{"compound": "HfTiSe4", "space_group": "Pmn21", "method": "r2SCAN", "remark": "doubtful: the result may have an error that comes from the set-up or the analysis", "Se-site bond distance averaged over the first neighbor shell [angstrom]": 2.576}
{"compound": "monoclinic InTaSe4", "space_group": "P2/c, monoclinic", "method": "r2SCAN", "Se-site bond distance averaged over the first neighbor shell [angstrom]": 2.618}
{"compound": "monoclinic BeCdHgSe3", "space_group": "Cm, monoclinic", "method": "r2SCAN", "Se-site bond distance averaged over the first neighbor shell [angstrom]": 2.403}
{"compound": "ScZn3GaSe6", "space_group": "R3m", "method": "r2SCAN", "remark": "doubtful: the result may have an error that comes from the set-up or the analysis", "Se-site bond distance averaged over the first neighbor shell [angstrom]": 2.575}